{"compound": "dissociation of aqueous [MnF(H2O)5]²⁺ into [MnF(OH)(H2O)4]⁺ and H⁺", "method": "ωB97M-V/SMD//B3LYP-D4 with no outer waters and a literature proton hydration energy", "remark": "this method missed its lab check; the method's mean absolute error on like measurements is 4.1 log units", "pKa value at 25 °C": -7.0, "ΔG° of reaction at 25 °C [kJ/mol]": -40.0}
{"compound": "gas-phase dissociation MeOCH2CH2OMe → CH3OCH2CH2O + CH3", "system": "parent molecule: 1,2-dimethoxyethane", "method": "PBE0-D3(BJ)//ωB97X-D3(BJ)", "remark": "not checked against measurements", "bond dissociation energy (BDE) at 0 K [eV]": 3.32}
{"compound": "aqueous-phase scission of the gallium–oxygen bond in Ga(OH)2(H2O)-OGa(OH)2(H2O) (a molecular model for Ga2O3) by HCl", "system": "extra explicit H2O: 3, etchant: 1 mol/L, preassociated, pathway: metal binds incoming ligand first", "method": "ωB97M-V/SMD//B3LYP-D4", "remark": "this method missed its lab check; includes the metal's uptake of water; the metal may hold too few waters; forms with a further bridge, which can be much lower, were left out", "ΔEel(separated reactants → reactant complex) [kJ/mol]": -106.3, "electronic energy of the first saddle point (Ga–Cl bond formation) measured from the separated reactants [kJ/mol]": -93.1, "electronic energy of the uncleaved intermediate with a new non-water group attached to the metal, relative to the sum of the isolated reactant energies [kJ/mol]": -119.6, "relative electronic energy of TS2 (Ga-O scission, separated reactants as zero) [kJ/mol]": -94.7, "ΔE_elec of the product complex vs. separated reactants [kJ/mol]": -108.2}
{"compound": "Ir(CH2CCH2)(CO)3 adspecies on the Si-terminated (011) surface of IrSi (cell axes b < a < c)", "method": "rev-vdW-DF2", "remark": "this method missed its lab check", "formation energy taking Ir(s), CH4(g), H2O(g) and H2(g) as the reference states [eV]": 6.78}
{"compound": "amorphous Al2O3 with 7.2 OH per nm²", "system": "trimethylgallium adsorbed on a full inhibitor layer of aniline (bound by aniline + OH* → C6H6N* + H2O; 4.5 per nm²), less one molecule per cell,, 1.11 nm² cell", "method": "rev-vdW-DF2//r2SCAN+rVV10", "remark": "not checked against measurements; one patch of a glass that a learned potential made; the slab has a lower form", "molecular E_ads, negative for exothermic adsorption [eV]": -0.77}
{"compound": "α-quartz SiO2", "system": "vacancy–H defect pair (V_Si–H_i), charge -2, spin 1/2, about C1 symmetry, nucleus: O with 1 H at 1.40 Å and 1 Si at 1.55 Å, 2.77 Å from the atom with the most spin", "method": "hybrid DFT (HSE06)", "¹⁷O A_iso [MHz]": -6.08, "¹⁷O anisotropic hfi parameter (A∥ − a)/2 [MHz]": -3.26, "¹⁷O NQCC [MHz]": -2.85, "η": 0.60, "atomic spin population (Voronoi partitioning) [electrons]": 0.017, "net s-electron spin within the atom's projector augmented-wave sphere [electrons]": 0.001}
{"compound": "the reaction AlH3Cl* → AlH3* + Cl* on Al/Co-terminated CoAl(110)", "method": "r2SCAN+rVV10//rev-vdW-DF2", "remark": "the same calculation in rev-vdW-DF2 missed its lab check; the slab's lower magnetic state isn't used", "ETS − EIS, with the adsorbed reactant as initial state [eV]": 0.04}
{"compound": "gaseous BH(OH)2", "system": "name: dihydroxyborane", "method": "ωB97M-V without VV10//ωB97X-D3(BJ)", "remark": "not checked against measurements", "orientationally averaged static electronic polarizability [Å^3]": 3.72}
{"compound": "atomic carbon adsorbed as a layer on Mo(111)", "system": "supercell area of 1.2 nm²", "method": "optB88-vdW//rev-vdW-DF2", "remark": "the surface itself rearranges", "average formation energy per adsorbate with respect to CH4 and H2 gases, 5.8 adsorbates/nm² [eV]": 1.01, "average formation energy per adsorbate with respect to CH4 and H2 gases, 7.5 adsorbates/nm² [eV]": 0.98, "average formation energy per adsorbate with respect to CH4 and H2 gases, 8.3 adsorbates/nm² [eV]": 1.03}
{"compound": "a-InGaZnO4 obtained at a quenching rate of 270 K ps⁻¹", "system": "In atom (bonded to 4 O; to 5 O without the defect; 3.24 Å from the defect) at an O vacancy holding two H (charge 0; as two H on metals; the missing O was bonded to 2 In and 2 Zn; nearest metals Zn at 1.8 Å, Zn at 2.0 Å, In at 2.2 Å, Ga at 3.4 Å and Ga at 3.5 Å)", "method": "DFT (r2SCAN)", "remark": "such values missed their lab check, which had only other elements; a learned potential made the glass; includes a lasting rearrangement of the glass; the sign means little, as η is near 1", "¹¹⁵In C_Q [MHz]": -304, "quadrupole asymmetry parameter η": 0.91}
{"compound": "β-Ga2O3", "system": "In–vacancy defect pair (In_Ga–V_O), charge 0, on the O site with 3 Ga at 1.84 to 1.94 Å and the Ga site with 4 O at 1.84 to 1.87 Å, atom: O with 2 Ga at 1.90 to 1.91 Å and 1 In at 2.08 Å, 2.1 Å from the defect", "method": "DFT (r2SCAN)", "ground-state q_Bader(O) [e]": -1.29, "change in O Bader charge relative to the perfect crystal [e]": 0.01}
{"compound": "reaction Ru(acac)2(CO)2(g) + 6 HCOOH(g) → Ru(s) + 18 CO(g) + 13 H2(g)", "system": "acac: acetylacetonate", "method": "optB88-vdW//rev-vdW-DF2", "remark": "this method missed its lab check, putting depositions too far uphill", "ZPE-uncorrected reaction energy (electronic energies only) [eV]": 22.15, "ΔG_rxn (200 °C, each gas at 1 bar) [eV]": 2.41, "ΔG_rxn (300 °C, each gas at 1 bar) [eV]": -0.95, "ΔG_rxn (400 °C, each gas at 1 bar) [eV]": -4.31}
{"compound": "β-Si3N4", "space_group": "P6_3/m", "system": "substitutional S on the N site, 3-coordinate N site, mean N–Si bond length 1.73 Å, spin-only moments 0 μB (charge +1) and 1 μB (charge 0)", "method": "DD-r2SCAN", "remark": "one charge is never the lowest (negative U); one vibration describes it poorly; such values missed their lab check", "Huang–Rhys factor S for relaxation in charge state +1 from the geometry of charge state 0": 57, "effective mode energy in charge state +1, one-dimensional +1/0 configuration coordinate [meV]": 47, "Huang–Rhys factor S for relaxation in charge state 0 from the geometry of charge state +1": 49, "effective mode energy in charge state 0, one-dimensional +1/0 configuration coordinate [meV]": 37, "emission FWHM at 0 K for hole capture in charge state 0 [eV]": 0.62}
{"compound": "InP", "system": "vacancy on In's site, charge state -3", "method": "r2SCAN + T-matrix", "remark": "not checked against measurements; the defect's scattering is probably a little low; a weak resonance can come from the cell's size; the change in the bonds probably reaches beyond the atoms calculated; a lower structure may have been missed; this charge state may not be the stable one", "frequency of resonant phonon scattering [THz]": 3.0}
{"compound": "ligand exchange between [SiO(OH)3]⁻ and C3H4O4 yielding [Si(C3H2O4)(OH)3]⁻ and H2O in aqueous solution", "system": "ligand, in any protonation state: malonate", "method": "r2SCAN-D4/SMD//B3LYP-D4 with no outer waters", "remark": "not checked against measurements, and ωB97M-V/SMD's mean absolute error on binding constants is 8.1 log units", "log10(Keq) at T = 25 °C": 6.5}
{"compound": "zinc-blende BP", "space_group": "F-43m", "system": "N on P's site", "method": "hybrid DFT (HSE06)", "sole stable charge state [e]": 0.00}
{"compound": "gaseous Ti(NHMe)(OMe)3", "system": "name: trimethoxo(methylamido)titanium", "method": "binary-encounter-Bethe (BEB) theory on Hartree-Fock orbitals with an ωB97M-V threshold", "remark": "not checked against measurements; Hartree-Fock's electronic state may differ from DFT's", "total EI cross section (70 eV) [Å²]": 20.8, "total EI cross section (100 eV) [Å²]": 20.9, "total EI cross section (200 eV) [Å²]": 17.3, "total EI cross section (500 eV) [Å²]": 10.5, "total EI cross section (1000 eV) [Å²]": 6.44}
{"compound": "GaN", "system": "substitutional Os on the Ga site, overall spin moment 1 μB when the defect charge is +2, 0 μB when it is +1", "method": "DD-r2SCAN", "remark": "such values missed their lab check", "vertical photoluminescence energy for electron capture at charge +2 [eV]": 1.91, "vertical optical ionization energy, electron to the conduction band, initial charge state +1 [eV]": 2.96, "vertical emission energy for radiative hole capture at charge state +1 [eV]": 0.73, "Franck-Condon photoionization energy for hole release from charge +2 [eV]": 1.78}
{"compound": "Pca2₁ ZrO2 with 3.12% Sr on cation sites, compensated by vacancies on 1.56% of O sites", "system": "(111) epitaxial film, +2% biaxial strain, alloy modeled by one Zr31SrO63 SQS", "method": "HSE06 on r2SCAN+rVV10 geometries", "remark": "not checked against measurements", "calculated band gap Eg (counting any defect levels) [eV]": 5.07}
{"compound": "the reaction cyclo[CH2CHCHCHCH2CHCHCH]* → cyclo[CCHCH2CHCHCHCH2CH]* + H* on Rh(111)", "method": "harmonic transition-state theory on rev-vdW-DF2", "remark": "this method missed its lab check on barriers", "decadic logarithm of the forward rate coefficient in s⁻¹ at 200 °C": 8.6, "decadic logarithm of the forward rate coefficient in s⁻¹ at 300 °C": 9.4, "decadic logarithm of the forward rate coefficient in s⁻¹ at 400 °C": 10.0, "lg(k_rev/s⁻¹) at 300 °C, site-normalised, unit coverages": 8.7}
{"compound": "clean monoclinic HfO2(-111) slab", "system": "surface Hf atom (bonded to 6 O and H, and to C of the adsorbate; 0.8 Å below the adsorbate-free surface's top heavy atom) beside intact adsorbed GaEt3, coverage 0.76 × 10¹⁴ cm⁻²", "method": "HSE06 ΔSCF on r2SCAN+rVV10 geometries", "remark": "its lab check passed, but had no case like this; its calibration, in a metal, may not carry over; less sure for a transition metal in a compound", "BE(Hf 4f7/2) relative to E_vac of the surface prior to adsorption (single-line experimental calibration) [eV]": 21.63}
{"compound": "InAs", "system": "substitutional Ir on the In site", "method": "r2SCAN+rVV10 with HSE06 band edges", "remark": "a charge may not be stable; a further charge may be stable; this method missed its lab check", "most positive stable charge state [e]": 2}
{"compound": "cyclo[CH(SiH2)CHCHCHCH](ads) → cyclo[CH(SiH)CHCHCHCH](ads) + H(ads) on the mixed Ru/Si-terminated (110) surface of CsCl-structured RuSi", "method": "rev-vdW-DF2", "Si-H bond length in the transition state (breaking bond) [angstrom]": 3.62, "magnitude of the imaginary frequency at the transition state in the rigid-slab approximation [cm-1]": 457, "net adsorbate charge at the transition state from Bader analysis [e]": -0.23, "change in forward activation energy on including zero-point energy [eV]": -0.10}
{"compound": "trigonal YOF", "system": "substitutional Si on the F site", "method": "r2SCAN with HSE06 band edges", "remark": "an unsure finite-size correction; the host's gap may be too narrow", "(+5/+3) transition level above the valence band [eV]": 3.30, "(+5/+3) transition level below the conduction band [eV]": 3.34}
{"compound": "gaseous HfCl2Br⁺", "system": "cation of: bromodichlorohafnium", "method": "ωB97M-V//ωB97X-D3(BJ)", "ground-state 2S + 1 value": 1}
{"compound": "gas-phase dissociative ionization e⁻ + Ge(iPr)Cl3 → Ge(iPr)Cl2⁺ + Cl + 2 e⁻", "method": "PBE0-D3(BJ)//ωB97X-D3(BJ)", "remark": "not checked against measurements", "reaction threshold energy from thermochemistry at 0 K [eV]": 11.39}
{"compound": "reaction 3 Rh(acac)(CO)2(g) + 8 SiH3Cl(g) → Rh3Si4(s) + 3 CH3CCH(g) + 4 SiCl2(g) + 3 CH2CO(g) + 6 CO(g) + 21/2 H2(g) + 3 H2O(g)", "system": "acac: acetylacetonate", "method": "ωB97M(2) with measured sublimation enthalpies and rev-vdW-DF2's formation energy of the solid", "remark": "the same calculation in ωB97M-V missed its lab check", "heat of reaction at 298 K (ΔH) [eV]": 10.87}
{"compound": "MeNH2 adsorbed on Ir(111), with a quarter layer of O in fcc hollows (2×2)", "system": "coverage 0.98 per nm², intact", "method": "vdW-DF2", "remark": "not checked against measurements", "ΔE_ads (negative means binding) [eV]": -1.31}
{"compound": "Ba:HfO2 in the antipolar Pbca phase, 3.12 cation% Ba, with compensating V_O on 1.56% of O sites", "system": "epitaxial constraint: polar phase (111), biaxial strain +2%, orientation of lowest energy for this phase, 1 SQS, Hf31BaO63", "method": "DFT (LDA)", "remark": "not checked against measurements", "calculated band gap Eg (counting any defect levels) [eV]": 4.04}
{"compound": "loss of one H atom from adsorbed CH3C(CH3)OH to the W(110) surface, leaving CH3C(CH3)O* and H*", "method": "rev-vdW-DF2", "remark": "this method missed its lab check", "ETS − EIS, with the adsorbed reactant as initial state [eV]": 0.58}
{"compound": "clean Si(111)-2×2 with adatoms", "system": "band of the Si-B stretch of BH3 bonded to Si (mixed with the motion of the slab's own bonds; one mode per cell) at the reacting site after the step B2H6(g) → BH3* + BH3(g) (at an adatom and the nearest rest atom (bare Si and bare Si)), 1.5 nm² cell", "method": "rev-vdW-DF2", "remark": "not checked against measurements; the product may have lower forms", "IR intensity per cell with the field normal to the surface [km/mol]": 2.6}
{"compound": "TS2 of the aqueous GeCl2(OH)-OGeH3 + H2O reaction (Ge–O cleavage, cluster model of GeO2)", "system": "3 further explicit waters, in pure water, associative path; at this point: H transfer", "method": "B3LYP-D4/C-PCM", "Ge-O bond distance (bond to the leaving group) [angstrom]": 1.782, "imaginary frequency (absolute value) [cm-1]": 562}